First-principles data

reaction Ru(EtCp)* + O* → Ru(cyclo[C(CH2CH2)CHCHCHCH])* + OH* on Ru(10-11)
functional: rev-vdW-DF2
C-H separation at the saddle point for the dissociating bond: 1.49 Å
H···O distance in the TS geometry (bond making): 1.20 Å
rigid-slab imaginary frequency at the first-order saddle point, given as a positive number: 1299 cm^-1
q$_{ads}$(TS), net Bader charge: -0.69 e
ZPE correction to the forward barrier: -0.14 eV

reaction Mo(PhMe)2* + O* → Mo(cyclo[C(CH2)CHCHCHCHCH])(PhMe)* + OH* on Mo(110)
functional: rev-vdW-DF2
C-H separation at the saddle point for the dissociating bond: 1.45 Å
H···O distance in the TS geometry (bond making): 1.20 Å
rigid-slab imaginary frequency at the first-order saddle point, given as a positive number: 1223 cm^-1
q$_{ads}$(TS), net Bader charge: -1.59 e
ZPE correction to the forward barrier: -0.12 eV